DFT results

HSE06 run on CaCoPtO6 (space group P312) (remark: doubtful: the run may have ended in a false, metastable or unconverged electronic or spin state) finished: lowest optical phonon at the zone centre (negative if imaginary) = -1502 cm⁻¹
PBEsol run on K2LaYO4 (space group P2/m), +1.12% shear strain between [010] and [001] finished: lowest optical phonon at the zone centre (negative if imaginary) = 86.65 cm⁻¹, mean electronic relative permittivity = 3.704, long-wavelength refractive index (mean over directions) = 1.925
MACE-MPA-0 (machine-learned potential) run on TiRuO3 (space group R-3) (remark: doubtful: it relaxed to a cell whose proportions differ from the given one's by over 8%) finished: lowest optical phonon at the zone centre (negative if imaginary) = 118.2 cm⁻¹
r2SCAN+D3(BJ) run on BNbO4 (space group F-43m), -1% biaxial strain in the (001) plane finished: lowest optical phonon at the zone centre (negative if imaginary) = -74.69 cm⁻¹, mean electronic relative permittivity = 2.696, long-wavelength refractive index (mean over directions) = 1.642, birefringence (extraordinary less ordinary index) = 0.017